Computed values

Ba2SrCaO4 (#10), sheared by +5.4% between the [100] and [010] axes
functional: r2SCAN meta-GGA
wavenumber of the lowest-lying optical phonon at the Brillouin zone centre (negative if imaginary): 38.14 1/cm
direction-averaged optical dielectric constant: 3.790
orientationally averaged refractive index in the long-wavelength limit: 1.947

ordered SnSe0.75Te0.25 (#65)
functional: r2SCAN+SOC
ΔHf: -0.35 eV atom⁻¹

CuGaC4P2N2 (#35)
functional: PET-OMAD-S (machine-learned potential)
ΔHf: 0.77 eV atom⁻¹

ScInAl2N4 (P-4m2)
functional: vdW-DF-cx
orientationally averaged effective hole mass (harmonic average): 1.039 m₀

Cs2SrF4 (#139), under biaxial strain of -0.5% in the (001) plane
functional: BLYP
theoretical minimum vertical band gap: 5.646 eV

ZrHfCN (#119)
functional: DFT (PBEsol)
intrinsic resistivity at 300 K: 11.9 uOhm cm

In2GaAl2P5 (I-4m2)
functional: r2SCAN meta-GGA
wavenumber of the lowest-lying optical phonon at the Brillouin zone centre (negative if imaginary): 61.68 1/cm
average lattice thermal conductivity at room temperature: 32.78 W/(m K)
lattice contribution to the thermal conductivity normal to the c axis at room temperature: 39.77 W/(m K)
average κL at room temperature (isotopically pure): 33.12 W/(m K)

Ta2RhPd (#123)
functional: DFT (PBEsol)
incompressibility: 243 GPa

Ni2SnSb (#187), under biaxial strain of +2.4% in the (0001) plane
functional: LAK
theoretical band gap Eg: 0.00 eV

YAgOSe (#166)
functional: r2SCAN meta-GGA
wavenumber of the lowest-lying optical phonon at the Brillouin zone centre (negative if imaginary): 74.42 1/cm

ScAs3Te6 (#160)
functional: HSE06+D3(BJ)
wavenumber of the lowest-lying optical phonon at the Brillouin zone centre (negative if imaginary): 17.54 1/cm

TiSnS4 (#82)
functional: DFT-LDA
ΔHf: -0.74 eV atom⁻¹

InAl4N5 (R-3m), +0.8% biaxial strain in the (0001) plane
functional: r2SCAN meta-GGA
remark: without LO-TO splitting
highest optical phonon frequency at Γ: 804 1/cm

Mo3Cr (#71)
functional: MACE-MPA-0 (machine-learned potential)
wavenumber of the lowest-lying optical phonon at the Brillouin zone centre (negative if imaginary): 141.5 1/cm

Fe4Al3 (#139), under uniaxial strain of +4.5% in the [001] direction, other dimensions fixed
functional: r2SCAN meta-GGA
net spin moment: 1.37 μB per atom

Ba3SrBr4I4 (#107)
functional: DFT (PBEsol)
polycrystalline longitudinal elastic wave velocity vl: 2.646 km/s
shear sound speed (polycrystalline): 1.157 km/s
Debye temperature (elastic): 117.9 K

Cu3Al3SiSe8 (#81)
functional: evGW@r2SCAN
theoretical band gap Eg: 2.58 eV

CsAuH2 (#166)
functional: PET-MAD-S 1.6 (machine-learned potential)
remark: doubtful: it relaxed to a cell whose proportions differ from the given one's by over 8%
ΔHf: -0.25 eV atom⁻¹

GdGaO3 (#12)
functional: HSE06 hybrid DFT
cell volume per atom: 12.9 Å³ per atom

ZrTiNb2N4 (#25)
functional: MACE-MPA-0 (machine-learned potential)
ΔHf: -1.40 eV atom⁻¹

Sc3C2 (P-3m1)
functional: optB88-vdW
cell volume per atom: 16.3 Å³ per atom

ScNiPdIn (F-43m)
functional: r2SCAN meta-GGA
ΔHf: -0.65 eV atom⁻¹

AcLuS3 (Cmcm), on the lattice of AcLuSe3
functional: HISS
theoretical band gap Eg: 2.50 eV

ScRhPdCd (#216)
functional: DFT-LDA
cell volume per atom: 15.8 Å³ per atom